We ran r2SCAN+rVV10 on sodium thallium gallium iodide (Na2TlGa3I6) [C2/m] and found that its mean Bader basin volume V_Bader of Na is 10.4 Å³, its mean Bader basin volume V_Bader of Tl is 32.2 Å³, its mean Bader basin volume V_Bader of Ga is 25.1 Å³ and its mean Bader basin volume V_Bader of I is 49.7 Å³. We ran r²SCAN on Rh2VGe [Cmcm] and found that its mean Bader basin volume V_Bader of Rh is 16.6 Å³, its mean Bader basin volume V_Bader of V is 9.9 Å³ and its mean Bader basin volume V_Bader of Ge is 13.1 Å³. When ytterbium vanadium oxide (YbV2O6) [C2/m] is calculated with r2SCAN+U, the mean Bader basin volume V_Bader of Yb is 12.9 Å³, the mean Bader basin volume V_Bader of V is 6.6 Å³ and the mean Bader basin volume V_Bader of O is 13.4 Å³. When SrBiSe3 [C2/m] is calculated with r2SCAN+rVV10, the mean Bader basin volume V_Bader of Sr is 21.8 Å³, the mean Bader basin volume V_Bader of Bi is 25.4 Å³ and the mean Bader basin volume V_Bader of Se is 37.1 Å³. We ran r²SCAN on Ca2Pt5Be4 [Fmmm] and found that its mean Bader basin volume V_Bader of Ca is 13.3 Å³, its mean Bader basin volume V_Bader of Pt is 27.1 Å³ and its mean Bader basin volume V_Bader of Be is 2.6 Å³. When the Co-Ni-Pd compound CoNi4Pd3 [I4/mmm] is calculated with r²SCAN, the mean Bader basin volume V_Bader of Co is 10.9 Å³, the mean Bader basin volume V_Bader of Ni is 10.9 Å³ and the mean Bader basin volume V_Bader of Pd is 14.9 Å³. We ran r2SCAN+rVV10 on C9H11N3S2 [P-1] and found that its mean Bader basin volume V_Bader of C is 9.9 Å³, its mean Bader basin volume V_Bader of H is 5.9 Å³, its mean Bader basin volume V_Bader of N is 14.5 Å³ and its mean Bader basin volume V_Bader of S is 26.3 Å³. We ran r²SCAN on the Sc-Ti-Ru compound Sc3TiRu4 [P4/mmm] and found that its mean Bader basin volume V_Bader of Sc is 9.9 Å³, its mean Bader basin volume V_Bader of Ti is 9.5 Å³ and its mean Bader basin volume V_Bader of Ru is 21.7 Å³. When magnesium vanadium nitride (Mg2VN3) [Cmc2_1] is calculated with r²SCAN, the mean Bader basin volume V_Bader of Mg is 5.3 Å³, the mean Bader basin volume V_Bader of V is 7.8 Å³ and the mean Bader basin volume V_Bader of N is 17.9 Å³. When HfNb2Si [Cmcm] is calculated with r²SCAN, the mean Bader basin volume V_Bader of Hf is 16.1 Å³, the mean Bader basin volume V_Bader of Nb is 18.4 Å³ and the mean Bader basin volume V_Bader of Si is 19.4 Å³. When barium ytterbium antimonide (BaYb2Sb2) [P-3m1] is calculated with r2SCAN+rVV10, the mean Bader basin volume V_Bader of Ba is 30.9 Å³, the mean Bader basin volume V_Bader of Yb is 22.0 Å³ and the mean Bader basin volume V_Bader of Sb is 56.7 Å³. When VO2 [I4/m] is calculated with r2SCAN+U, the mean Bader basin volume V_Bader of V is 7.0 Å³ and the mean Bader basin volume V_Bader of O is 13.1 Å³. We ran r²SCAN on FrHgF4 [C2/c] and found that its mean Bader basin volume V_Bader of Fr is 39.8 Å³, its mean Bader basin volume V_Bader of Hg is 17.0 Å³ and its mean Bader basin volume V_Bader of F is 16.5 Å³. We ran r²SCAN on the Ba-Au-In-Ga compound BaAuInGa2 [Imm2] and found that its mean Bader basin volume V_Bader of Ba is 26.5 Å³, its mean Bader basin volume V_Bader of Au is 28.4 Å³, its mean Bader basin volume V_Bader of In is 23.4 Å³ and its mean Bader basin volume V_Bader of Ga is 21.6 Å³. We ran r²SCAN on hafnium iron arsenide (HfFeAs) [P4/nmm] and found that its mean Bader basin volume V_Bader of Hf is 14.8 Å³, its mean Bader basin volume V_Bader of Fe is 12.1 Å³ and its mean Bader basin volume V_Bader of As is 20.2 Å³. When C12H14N2O2S4 [P21/c] is calculated with r2SCAN+rVV10, the mean Bader basin volume V_Bader of C is 8.4 Å³, the mean Bader basin volume V_Bader of H is 6.8 Å³, the mean Bader basin volume V_Bader of O is 17.0 Å³, the mean Bader basin volume V_Bader of N is 10.1 Å³ and the mean Bader basin volume V_Bader of S is 27.6 Å³.